| Formula | System | Theory | Remark | Result |
|---|---|---|---|---|
| wurtzite aluminum nitride | vacancy–zinc complex (V_N–Zn_Al), charge +1, spin 1/2, about Cs symmetry, nucleus: N with 4 Al at 1.85 to 1.91 Å, 1.85 Å from the atom with the most spin, mean of 2 alike | DD-PBE0 on HSE06 geometries | - | ¹⁴N isotropic hyperfine coupling constant 5.21 MHz; axial part b of the ¹⁴N hyperfine interaction (A∥ = a_iso + 2b) 1.55 MHz; quadrupolar coupling constant CQ for nitrogen-14 0.45 MHz; spin-up minus spin-down electron count in the atom's Voronoi cell 0.029 electrons |
| alpha-gallium nitride | manganese–fluorine complex (Mn_Ga–F_N), charge +1, spin 5/2, about Cs symmetry, nucleus: N with 3 Ga at 1.90 to 1.92 Å and 1 Mn at 2.03 Å, 2.03 Å from the atom with the most spin | HSE06 | - | ¹⁴N isotropic hyperfine coupling constant 0.69 MHz; axial part b of the ¹⁴N hyperfine interaction (A∥ = a_iso + 2b) 0.29 MHz; quadrupolar coupling constant CQ for nitrogen-14 -1.35 MHz; EFG asymmetry (Vxx − Vyy)/Vzz 0.10; spin-up minus spin-down electron count in the atom's Voronoi cell 0.062 electrons; integrated s spin density inside the atomic PAW sphere 0.001 electrons |
| c-boron nitride | vacancy–sulfur complex (V_B–S_N), charge +1, spin 1/2, about Cs symmetry, nucleus: N with 3 B at 1.53 to 1.55 Å, with the most spin, mean of 2 alike | PBEsol on HSE06 geometries | may be spin-contaminated | ¹⁴N isotropic hyperfine coupling constant 24.1 MHz; axial part b of the ¹⁴N hyperfine interaction (A∥ = a_iso + 2b) 21.5 MHz; quadrupolar coupling constant CQ for nitrogen-14 1.85 MHz; spin-up minus spin-down electron count in the atom's Voronoi cell 0.397 electrons |
| beta-silicon nitride | silicon–magnesium complex (Si_N–Mg_Si), charge 0, spin 1/2, on the N site with 3 Si at a mean 1.73 Å, about Cs symmetry, nucleus: N with 3 Si at 1.72 to 1.76 Å, 1.76 Å from the atom with the most spin, mean of 2 alike | DD-PBE0 on HSE06 geometries | - | ¹⁴N isotropic hyperfine coupling constant 17.6 MHz; axial part b of the ¹⁴N hyperfine interaction (A∥ = a_iso + 2b) 2.35 MHz; quadrupolar coupling constant CQ for nitrogen-14 -2.16 MHz; spin-up minus spin-down electron count in the atom's Voronoi cell 0.048 electrons |
| sinoite (disilicon dinitride oxide) | bismuth replacing silicon (Bi_Si), charge -2, spin 1/2, about C1 symmetry, nucleus: N with 3 Si at 1.72 to 1.74 Å, 3.18 Å from the atom with the most spin | HSE06 | this charge is never the stable one | ¹⁴N isotropic hyperfine coupling constant 14.3 MHz; axial part b of the ¹⁴N hyperfine interaction (A∥ = a_iso + 2b) 2.08 MHz; quadrupolar coupling constant CQ for nitrogen-14 -2.32 MHz; EFG asymmetry (Vxx − Vyy)/Vzz 0.10; spin-up minus spin-down electron count in the atom's Voronoi cell 0.068 electrons; integrated s spin density inside the atomic PAW sphere 0.005 electrons |